Computed values

an adatom of Ti on free-standing monolayer SnO by dielectric-dependent range-separated hybrid r2SCAN (remark: the defect holds the carrier little better than the perfect sheet does; the same atoms are lower as another defect; one charge is never the lowest in HSE06 (negative U); such values missed their lab check) => ε(0/-) − E_v 5.00 eV, E_c − ε(0/-) 0.62 eV, CTL (0/-1) w.r.t. vacuum -2.06 eV
alpha-trisilicon tetranitride (space group P31c), Si-site Cd, 6c Wyckoff site, 4 N neighbors at an average of 1.73 Å, chemical potentials referenced to the elemental phases (Δμ_i = 0) by HSE (remark: not checked against measurements) => formation energy for E_F in the middle of the band gap 5.69 eV, favored charge state for the Fermi level at the gap center -2 e, energy of formation for net charge 0 with the electron chemical potential at the VBM 9.57 eV, energy of formation for net charge -1 with the electron chemical potential at the VBM 10.36 eV, energy of formation for net charge -2 with the electron chemical potential at the VBM 11.82 eV
non-crystalline SiO2 with 4.1 surface OH groups per square nanometer, reaction C2H3O2* + H2 → AcOH + H* at a full inhibitor layer of acetic acid (bound by AcOH + OH* → C2H3O2* + H2O; 3.4 per nm²), surface cell area 1.45 nm² by r2SCAN+rVV10 (remark: one patch of a glass that a learned potential made; the slab has a lower form) => interatomic distance across the newly formed H–Si bond in the relaxed product 1.47 Å
the reaction NH2* → NH* + H* on Cu(111) by harmonic transition-state theory on optB88-vdW//rev-vdW-DF2 (remark: the same calculation in rev-vdW-DF2 missed its lab check on barriers) => lg(k_fwd/s⁻¹) at 200 °C -1.1, lg(k_fwd/s⁻¹) at 300 °C 1.4, lg(k_fwd/s⁻¹) at 400 °C 3.1, base-10 logarithm of the per-site reverse rate constant in s⁻¹ at 300 °C and unit coverages 4.5
amorphous multicomponent oxide with In, Ga and Zn cations in a mole ratio of 3:1:2, Zn atom (bonded to 5 O; 3.59 Å from the defect) at an O vacancy (charge 0; the missing O was bonded to 2 In and 1 Ga; nearest metals In at 1.7 Å, In at 2.3 Å, Ga at 2.4 Å, Ga at 3.1 Å and Zn at 3.5 Å) by LAK on r2SCAN geometries (remark: such values missed their lab check; a learned potential made the glass; it may ionize in a larger cell; the sign means little, as η is near 1) => QCC C_Q for Zn-67 24.2 MHz
Si(100)-(2×1) with two H per dimer, one on each dimer atom, reaction Si-H* + Ru(PhEt)(Et-chd) → Si-Ru(Et-chd)(PhEt·H)* (Ru(PhEt)(Et-chd) = (1-ethyl-1,4-cyclohexadiene)(ethylbenzene)ruthenium), surface cell area 1.18 nm², p = 10 Pa by transition-state theory on rev-vdW-DF2//r2SCAN+rVV10 (remark: this method missed its lab check on sticking probabilities; a higher saddle may lie on the way; a lower path may exist; crowded by its periodic images; with estimated vibrations) => log10[k(250 °C)/s⁻¹] for the adsorbed precursor state reacting 0.1
polar Pca2₁ phase of HfO2 with 3.12 cat.% Ba and compensating vacancies on 1.56% of O sites, biaxially strained (+3%) (111) film, single Hf31BaO63 SQS, coherent polarization reversal by exchange of the polar and nonpolar spacer layers by LDA (remark: not checked against measurements) => ferroelectric switching barrier 80.6 meV per formula unit, E_reversed − E_initial (dopants fixed in place) 12.7 meV per formula unit, ½ΔP on switching, c-axis component 45.1 μC/cm2
clean (001) face of TiSi2 in the C54 structure, S atom (bonded to 2 H, and to Ti of the surface) of intact adsorbed H2S, surface coverage 0.64 nm⁻² by RPBE ΔSCF on r2SCAN+rVV10 geometries (remark: its lab check passed, but had no case like this; the thin slab distorts; the surface is metastable, as it has a lower form; at best metastable, as a reacted form is lower) => S 2p3/2 binding energy (referenced to the Fermi level, calibrated to one measured line) 164.23 eV
NiSi (nickel monosilicide) (space group Pnma), self-supporting film (orientation (010), thickness 0.5 nm), at 300 K, for charge transport in the [001] direction in a slab of 3 atomic planes by r²SCAN (remark: not checked against measurements) => ballistic conductance per width G/W at -0.2 eV relative to the Fermi level 4.08 G₀/nm, ballistic conductance per width G/W at -0.1 eV relative to the Fermi level 4.07 G₀/nm, ballistic conductance per width G/W at +0.1 eV relative to the Fermi level 5.07 G₀/nm, ballistic conductance per width G/W at +0.2 eV relative to the Fermi level 5.54 G₀/nm
amorphous Ga2O3, O atom (of a hydroxyl; neighbours Ga at 1.92 Å (which has 4 O), Ga at 2.06 Å (5 O); H at 0.981 Å; 0.98 Å from the defect) at interstitial H (charge -1; as a hydroxyl; nearest metals Ga at 2.4 Å, Ga at 2.5 Å, Ga at 2.5 Å, Ga at 2.6 Å and Ga at 2.9 Å) by HSE06 ΔSCF on r2SCAN geometries (remark: a learned potential made the glass; metals trap two of the electrons, and in HSE06 such forms are almost never as stable as charge +1; without the cell's charged background, about 0.2 eV higher per unit of positive charge) => XPS chemical shift ΔE_b of the O 1s level relative to its mean in the defect-free film 1.25 eV
amorphous multicomponent oxide with In, Ga and Zn cations in a mole ratio of 4:1:1, O atom (bonded to 3 In and 1 Ga; 3.60 Å from the defect) at an O vacancy (charge +2; the missing O was bonded to 4 In; nearest metals In at 2.3 Å, In at 2.3 Å, In at 2.5 Å, In at 2.6 Å and Ga at 3.7 Å) by LAK on r2SCAN geometries (remark: such values missed their lab check; a learned potential made the glass) => ¹⁷O QCC (C_Q) 2.87 MHz
wurtzite AlN with Lu on 8.33% of the cation sites, stress-free, one quasi-random Al44Lu4N48 cell by r²SCAN (remark: the same calculation in r2SCAN+rVV10 missed its lab check) => high-frequency dielectric constant perpendicular to the c axis 4.40, ε_∞,∥ 4.59
C (carbon) (space group Fd-3m), substitutional Na dopant, charge state +1, 2 unpaired electrons, free-carrier scattering neglected, defect concentration 1 × 10²⁰ cm⁻³ by PBEsol (partly with r2SCAN force constants) + T-matrix and Boltzmann transport (remark: the same calculation in r2SCAN missed its lab check on dopants that give free carriers; leaves out scattering by the defect's spin or reorientation; rough, as its spin state depends on the k-points; sensitive to a small gap between the defect's levels) => loss of lattice thermal conductivity (LTC) at 300 K 76 %, excess thermal resistivity at 300 K 1.4 m K/kW
loss of one H atom from adsorbed CH3C(CH2)(O)C(CH2)CH2 to the Ru(10-11) surface, leaving CH3C(CH2)(O)C(CH)CH2* and H* by harmonic transition-state theory on optB88-vdW//rev-vdW-DF2 (remark: the same calculation in rev-vdW-DF2 missed its lab check on barriers) => lg(k_fwd/s⁻¹) at 200 °C 8.4, lg(k_fwd/s⁻¹) at 300 °C 9.2, lg(k_fwd/s⁻¹) at 400 °C 9.8, base-10 logarithm of the per-site reverse rate constant in s⁻¹ at 300 °C and unit coverages 6.5
Mo(110), with half a layer of O in threefold hollows (2×1), one impact of a neutral 25 eV Ar atom, incident along the normal, aimed at a point 0.1 Å from the highest Mo atom, on a line that passes 1.77 Å from O 1.1 Å above the top and 1.78 Å from O 1.1 Å above the top, slab at 0 K by r2SCAN molecular dynamics (remark: not checked against measurements; one trajectory, not a mean) => kinetic energy of the scattered Ar 8.24 eV, scattered Ar energy normalized to its incident energy 32.9 %, θ_out of reflected Ar w.r.t. the surface normal 40 deg, θ_scat of reflected Ar (measured from the incident direction) 140 deg
hydroxylated monoclinic HfO2(-111) surface (2.3 terminal OH/nm², 2.3 bridging OH/nm²), Hf atom (in C4H12HfN2; bonded to 2 N, and to 4 O of the surface) of the adsorbed product of the step O-H* + O-Hf(NMe2)3* → (O)2Hf(NMe2)2* + HNMe2 (earlier: Hf(NMe2)4 binds at O-H and loses NMe2 as HNMe2), surface coverage 0.76 nm⁻² by r2SCAN ΔSCF on r2SCAN+rVV10 geometries (remark: its lab check passed, but had no case like this; its calibration, in a metal, may not carry over; the product may have lower forms; less sure for a transition metal in a compound) => Hf 4f7/2 XPS peak position on a binding-energy scale zeroed at the adsorbate-free surface's vacuum level and calibrated with one measured line 20.34 eV
zinc-blende InP (space group F-43m), Ge on In's site, charge +1, no free-carrier scattering, 1e20 defects/cm³ by PBEsol (partly with r2SCAN force constants) + T-matrix and Boltzmann transport (remark: the same calculation in r2SCAN missed its lab check on dopants that give free carriers; the defect's scattering is probably a little low) => k_L (T = 300 K, boundary scattering length 20 nm) 3.72 W/(m·K), k_L (T = 300 K, boundary scattering length 100 nm) 8.47 W/(m·K), k_L (T = 300 K, boundary scattering length 1000 nm) 18.5 W/(m·K)
amorphous Al2O3 with 7.2 OH per nm², reaction [C2H3O2]* + Ru(EtCp)2 → EtCp* + [C2H3O2]Ru(EtCp)* (Ru(EtCp)2 = bis(ethylcyclopentadienyl)ruthenium) at a full inhibitor layer of acetic acid (bound by AcOH + OH* → C2H3O2* + H2O; 5.4 per nm²), 1.11 nm² cell, gas at 10 Pa by transition-state theory on optB88-vdW//r2SCAN+rVV10 (remark: not checked against measurements; crowded by its periodic images; from a constrained structure, not a true saddle; one patch of a glass that a learned potential made; the reference layer relaxed to a lower form; the slab has a lower form; with estimated vibrations) => Arrhenius activation energy at 250 °C, relative to the adsorbed state 5.08 eV, log10[k(250 °C)/s⁻¹] for the adsorbed precursor state reacting -37.1
gaseous RuO3(NHSi(NH2)3)(OH) by ωB97X-D3(BJ) (remark: a species has a lower, rearranged form) => dipole moment 3.09 D
iridium self-diffusion along the Σ9 (114) symmetric grain boundary ([1-10] tilt axis) in fcc iridium by r²SCAN (remark: this method missed its lab check) => total activation energy for diffusion along [1-10] 2.23 eV, total activation energy for diffusion along [22-1] 3.15 eV, activation energy difference relative to bulk diffusion, along the easiest direction -2.10 eV
hexagonal SiC (4H, P6₃mc) with 1.0×10²¹ Sb atoms/cm³ occupying 2.08% of the Si positions, charge-neutral periodic doping, hexagonal site bonded to 4 carbon atoms, cell fixed to the undoped r2SCAN lattice, dopant site symmetry 3m, no spin-orbit interaction by r²SCAN (remark: not checked against measurements; another form is close in energy, and other methods may prefer it) => n/N_D 1
B at the Mo/SiO2 coincidence phase boundary, (110) plane of Mo against the O-terminated (0001) plane of α-quartz SiO2, 1 solute per 1.19 nm², 17:6 surface unit cell match, twist angle 4.7°, SiO2 strain -0.9% and -4.3% by RPBE (remark: not checked against measurements; an idealized interface, with no sites tried inside the SiO2; the partner has distorted) => min E_seg vs. interstitial solute in bulk Mo (E_seg < 0: segregation favored) -1.64 eV
clean RuAl(110) slab, C atom (bonded to 3 H and C, and to Ru of the surface) of intact adsorbed acetylacetone (enol), surface coverage 1.00 nm⁻² by RPBE ΔSCF on r2SCAN+rVV10 geometries (remark: its lab check passed, but had no case like this) => C 1s binding energy (referenced to the Fermi level, calibrated to one measured line) 285.01 eV
Ta on W's site in free-standing monolayer 2H-WS2 by rev-vdW-DF2 (remark: such values missed their lab check) => ε(0/-) − E_v 0.49 eV, E_c − ε(0/-) 1.37 eV, CTL (0/-1) w.r.t. vacuum -5.44 eV